Calculated properties

According to HSE06 ΔSCF on r2SCAN+rVV10 geometries, an Al atom (in CH6AlN2; bonded to N and C, and to 2 N of the surface) of the adsorbed product of the step N-AlMe2* + N2H4 → N-AlMe(NHNH2)* + CH4 (earlier: AlMe3 monomer binds at N-H and loses Me as CH4) on AlN(10-10) with one NH2 on each surface Al atom and one H on each surface N atom (θ = 1.08 nm⁻²) (remark: not checked against measurements; the product may have lower forms) has a core-level Al 2p3/2 binding-energy shift (relative to Al bonded to 3 C in gaseous AlMe3) of -2.07 eV.
According to HSE06 ΔSCF on r2SCAN+rVV10 geometries, a surface Al atom (bonded to 6 O; 1.7 Å below the adsorbate-free surface's top heavy atom) beside reacted HBr (split into Br (on Al) and H (on O)) on (1-102) face of alpha-phase Al2O3, hydroxylated to 4.1 terminally bound and 4.1 bridge-bonded OH per nm² (θ = 0.82 nm⁻²) (remark: its lab check passed, but had no case like this; other products may be lower) has a core-level Al 2p3/2 binding-energy shift (relative to the substrate's own line) of 0.31 eV.